Crystal; Symmetry; System; Functional; Remark; Result
Ta(NH2)Cl5_ad on N-term. ε-TaN(10-11); -; -; rev-vdW-DF2; some starts fell apart, so it may be short-lived; "shortest bond from adsorbate Ta to surface Ta 3.63 angstrom; nearest surface Ta distance from adsorbate Cl 2.47 angstrom; nearest surface Ta distance from adsorbate N 2.31 angstrom; longest Ta-Cl bond length in the adsorbate 2.92 angstrom; Ta–N bond distance in the adsorbate 2.10 angstrom; N–H bond distance in the adsorbate 1.03 angstrom"
clean (111) surface of copper; -; F atom (bonded to Al) of intact adsorbed AlF3, adsorbed at an areal density of 1.14/nm²; r2SCAN ΔSCF on r2SCAN+rVV10 geometries; not checked against measurements; "F 1s binding energy shift relative to F bonded to Al in gas-phase AlF3 (work function of the adsorbate-free surface added) -4.07 eV; F 1s XPS shift due to initial-state effects, relative to Al-bound F in AlF3 vapor, after adding the work function of the surface without adsorbate -1.48 eV; F 1s BE shift due to final-state effects, referenced to F bound to Al in AlF3 vapor (WF of the adsorbate-free surface added to the BE) -2.59 eV"
N occupying the oxygen site in amorphous 1:2:1 In-Ga-Zn oxide; -; O site originally coordinated by two Ga at 1.85 and 1.86 Å and one In at 2.22 Å; r²SCAN; "a learned potential made the glass; not checked against measurements, and a related check on crystals missed; one site in one model; includes a lasting rearrangement of the glass"; (+/−) level relative to the valence band maximum 0.91 eV
wurtzite GaN with 41.7% Sc on the cation sublattice, the Sc atoms occupying only every other basal plane; -; variable-cell relaxation to zero stress, Ga28Sc20N48 supercell; HSE06 on r2SCAN+rVV10 geometries; this method missed its lab check; calculated band gap (counting any defect levels) 3.55 eV
a-Si3N4 with an areal density of 4.3 per nm² for NH2 and 4.3 per nm² for NH; -; "reaction [C2H2N3]* + MoO2Cl2 → Cl* + [C2H2N3]MoO2Cl at a full inhibitor layer of 1,2,4-triazole (bound by triazole + NH2* → C2H2N3* + NH3; 3.4 per nm²), A = 1.16 nm² per cell"; HSE06-D3(BJ)//r2SCAN+rVV10; "not checked against measurements; its edge-sharing tetrahedra may be unusually reactive; one patch of a glass that a learned potential made; the slab has a lower form"; "E(adsorbed products) − E(separated reactants) -0.74 eV; ΔE, separated reactants → separated products 0.38 eV"
ordered Hf0.5Zr0.5O2; Pc; complex of interstitial H and O-site C, polar orthorhombic phase, Hf and Zr in alternate (001) planes, charge 0, spin 1/2, on the O site with 2 Hf and 1 Zr at a mean 2.11 Å, about C1 symmetry, nucleus: C with 1 H at 1.10 Å, 2 Hf at 2.15 to 2.29 Å and 1 Zr at 2.30 Å, part of the defect and with the most spin; r2SCAN on HSE06 geometries; this charge is never the stable one; net unpaired spin inside the atomic Voronoi polyhedron 0.647 electrons
OH-terminated α-cristobalite SiO2(101) bearing 4.9 single Si–OH groups per square nanometer; -; "surface O atom (bonded to Si, and to W of the adsorbate; 0.1 Å above the adsorbate-free surface's top heavy atom) beside the adsorbed product of the step O-WF5* + H2O → O-WF4(OH)* + HF (earlier: WF6 binds at O-H and loses F as HF), adsorbed at an areal density of 0.61/nm²"; PBEsol ΔSCF on r2SCAN+rVV10 geometries; "its lab check passed, but had no case like this; the product may have lower forms"; "O 1s XPS peak position on a binding-energy scale zeroed at the adsorbate-free surface's vacuum level and calibrated with one measured line 537.90 eV; ΔBE(O 1s) vs. the substrate peak -0.04 eV"
CaF2; Fm-3m; cleavage on the (211) plane, fluorite structure, cleaved between atomic layers 1.11 Å apart, both surfaces terminated by Ca and F; PBEsol on rescaled r2SCAN geometries; "not checked against measurements; may depend on the slab's thickness"; relaxed W_sep (1×1 cell, total for the two surfaces) 1.241 J/m^2
interstitial H in non-crystalline In-Ga oxide of metal ratio In:Ga = 3:1; -; realization no. 5 of the 180-atom cell, electron chemical potential at the CBM, atomic reference ½H2; HISS; "a learned potential made the glass; the activation energy is too high, to judge by measurements"; E_f + Em (lowest formation energy, long-range migration barrier), q = +1 0.47 eV
OSG (SiCOH) with one methyl group per Si atom (modeled as Si22C22O33H66); -; reaction Si-CH3 + HCl → Si-Cl + CH4 of one molecule with one Si-CH3 bond, for a single bond of 1.84 Å chosen as representative, the attacked Si having 3 O and 1 C nearest neighbours and the leaving C having 3 H and 1 Si at 111°, 111° and 111° to the bond, molecule adjacent prior to reaction; r2SCAN+rVV10; the glass is a bond-switching model; "Si(attacked)–C(leaving) distance 1.84 angstrom; d(Si–Cl) between the attacked atom and the Cl from the molecule 4.18 angstrom; d(Cl_molecule–H_transferred) 1.31 angstrom; d(C_leaving–H_transferred) 3.42 angstrom"
GaN; -; Ga on the N site, μ_tot(q = 0) = 2 μB, μ_tot(q = -1) = 1 μB; HSE; -; "(0/−) level relative to the valence band maximum 2.64 eV; (0/−) level's depth below the conduction band minimum 0.57 eV"
monoclinic HfO2; P21/c; Hf-site Rh, lowest-energy configuration for each charge state; HSE; "the spin is unsure; not checked against measurements"; "charge-state +1 relaxation volume, Fermi level pinned to the valence band edge -1.7 Å^3; relaxation volume at charge +1, Fermi level at the bottom of the conduction band -1.6 Å^3"